{"formula": "fully strained (unrelaxed in-plane) epitaxial Ru layer on Cu(110)", "xc": "PBEsol", "remark": "the same calculation in r2SCAN+rVV10 missed its lab check on wetting", "incremental formation energy per atom of layer 1 vs. unstrained bulk metal (negative values indicate wetting) [eV]": 1.48, "differential formation energy per atom of monolayer 2 (reference: unstrained bulk metal) [eV]": -0.10, "differential formation energy per atom of monolayer 3 (reference: unstrained bulk metal) [eV]": 0.55, "excess surface energy of the monolayer-covered substrate over the bare substrate, bulk-metal reference [J m-2]": 2.63, "−E_ads per atom for the first monolayer, relative to free atoms (positive = bound) [eV]": 6.29, "energy per atom to bury the first monolayer beneath the top substrate layer [eV]": -0.61}
{"formula": "clean (001) face of TiSi2 in the C54 structure", "case": "C atom (bonded to H and 2 C) of intact adsorbed pyrrole, areal coverage of 0.64 per square nanometer", "xc": "PBEsol ΔSCF on r2SCAN+rVV10 geometries", "remark": "not checked against measurements; the thin slab distorts; the surface is metastable, as it has a lower form", "core-level C 1s binding-energy shift (relative to C bonded to H and 2 C in gaseous pyrrole, after adding the adsorbate-free surface's work function) [eV]": -1.54}
{"formula": "gas-phase reaction Ga(NMe2)3 + NH3 → Ga(NH2)(NMe2)2 + HNMe2", "xc": "r2SCAN-D4//PBE0-D3(BJ)", "remark": "not checked against measurements", "molar enthalpy of reaction, Δ_rH_m, at 298 K [kJ mol⁻¹]": 0.2}
{"formula": "GaN (gallium nitride)", "case": "Al at the Ga position, in the q = 0 charge state", "xc": "r2SCAN", "remark": "such values missed their lab check, which had only other elements", "ΔEB(Ga 2p) relative to the perfect crystal (initial state, mean of 11 atoms 3.2 Å from the defect centre) [eV]": 0.01}